{"compound": "MoCu3S4", "space_group": "P-43m", "method": "r2SCAN", "lightness (L*)": 61, "CIE 1976 a* coordinate": -4, "CIELAB b*": -10, "CIE 1976 a,b chroma": 11}
{"compound": "Ni3SiS4", "space_group": "C2", "method": "r2SCAN", "electric field gradient Vzz at Si [×10²¹ V/m²]": -0.18, "silicon electric field gradient (EFG) asymmetry parameter": 0.27}
{"compound": "Ga3Nb12Ge", "space_group": "Pmmm", "method": "r2SCAN", "plasma frequency [eV]": 3.61, "r.m.s. Fermi speed [×10⁵ m/s]": 2.31, "ρ·λ [×10⁻¹⁶ Ω m²]": 9.55, "min. plasma freq. [eV]": 3.51, "plasma frequency along the direction where it is highest [eV]": 3.67, "resistivity × MFP along the best axis [×10⁻¹⁶ Ω m²]": 9.24}
{"compound": "PdRh2CoLa6", "space_group": "R3", "method": "r2SCAN", "unsigned quadrupole coupling constant (QCC) of Pd [MHz]": 103, "highest Pd NQR frequency [MHz]": 30.8}
{"compound": "GaMn6MgGe5", "space_group": "Cm", "method": "r2SCAN", "net magnetization [μ_B/atom]": 0.00}
{"compound": "Sr6P2NCl3", "space_group": "C2/m", "method": "r2SCAN+rVV10", "electric field gradient Vzz at P [×10²¹ V/m²]": 1.76, "phosphorus electric field gradient (EFG) asymmetry parameter": 0.00, "electric field gradient Vzz at N [×10²¹ V/m²]": 1.18, "nitrogen electric field gradient (EFG) asymmetry parameter": 0.17, "unsigned quadrupole coupling constant (QCC) of N [MHz]": 0.583, "highest N NQR frequency [MHz]": 0.462}
{"compound": "SnCs2As2Se9", "space_group": "P21", "method": "r2SCAN+rVV10 shifted to the HSE06 gap", "refractive index at 589 nm at 50° to the c axis": 2.77, "principal refractive index at 589 nm (24° from a)": 2.92, "refractive index nb at 589 nm": 3.21}
{"compound": "Pd6La6P17", "space_group": "I-43m", "method": "r2SCAN", "bulk modulus K [GPa]": 100}
{"compound": "Sr3SeS2", "space_group": "P-3m1", "method": "r2SCAN + SOC", "ΔSO [eV]": 0.25, "valence-band spin splitting [meV]": 0.00, "linear-in-k valence-band spin-splitting parameter [eV Å]": 0.00, "conduction band spin-splitting energy [meV]": 0.00, "spin-splitting coefficient α for conduction electrons [eV Å]": 0.00}
{"compound": "HfFeF6", "space_group": "Immm", "method": "GW (G0W0@r2SCAN)", "calculated band gap [eV]": 5.27}
{"compound": "Rh2SmB2C", "space_group": "I4/mmm", "method": "r2SCAN", "interband contribution to ε2 at 3 eV": 15, "interband contribution to ε2 at 5 eV": 7.2}
{"compound": "Cm(SO4)(OH)", "space_group": "P21/c", "method": "r2SCAN", "net magnetic moment [μB per formula unit]": 0.00}
{"compound": "Rh5BaSb3", "space_group": "Cmcm", "method": "r2SCAN", "ρλ figure of merit along the worst transport axis [×10⁻¹⁶ Ω m²]": 53.0}
{"compound": "SmPmK2S4", "space_group": "P2/m", "method": "r2SCAN+rVV10 shifted to the HSE06 gap", "long-wavelength refractive index": 2.17, "ε∞": 4.73, "refractive index at 589 nm": 2.28, "static electronic birefringence": 0.116, "optical birefringence at 589 nm": 0.148, "constringence": 14}
{"compound": "AcGaWO6", "space_group": "P312", "method": "r2SCAN", "electric field gradient Vzz at Ga [×10²¹ V/m²]": -0.51, "gallium electric field gradient (EFG) asymmetry parameter": 0.00, "unsigned quadrupole coupling constant (QCC) of Ga [MHz]": 2.11, "highest Ga NQR frequency [MHz]": 1.05, "electric field gradient Vzz at Ac [×10²¹ V/m²]": -12.8, "actinium electric field gradient (EFG) asymmetry parameter": 0.00}
{"compound": "C12H14N4S2", "space_group": "P-1", "method": "r2SCAN+rVV10", "elastic tensor component C44 [GPa]": 8.1, "elastic tensor component C55 [GPa]": 5.8, "elastic tensor component C66 [GPa]": 10.3, "elastic tensor component C14 [GPa]": -2.9, "elastic tensor component C15 [GPa]": 2.0, "elastic tensor component C16 [GPa]": -6.4}